We ran r2SCAN+rVV10 on a free-standing (101) film of 4 cation layers cut from polar orthorhombic (Pca21) ZrO2 (polar axis c, with 1 × (OH⁻ added on the positive face and H⁺ added on the negative face) per 37 Å² cell) (remark: not checked against measurements) and found that its mean Bader charge of the cations in cation layer 1 from the face the polarization points toward is 2.62 e, its mean Bader charge of the cations in cation layer 2 from the face the polarization points toward is 2.66 e, its mean Bader charge of the cations in cation layer 3 from the face the polarization points toward is 2.68 e and its mean Bader charge of the cations in cation layer 4 from the face the polarization points toward is 2.62 e.